Simulation summary

formula & space group & case & functional & remark & result \\
\hline
MoSeTe & No. 164 & freestanding sheet, number of layers: 1 & rSCAN & doubtful: it includes the strain energy of another functional's geometry & heat of formation -0.5 eV atom⁻¹ \\
beta-K₂CO₃ & No. 15 & neutral O vacancy defect (site 2 of 2), 36 atoms per supercell, pure elements as reference & DFT (PBEsol) & - & E_f 4.8 eV \\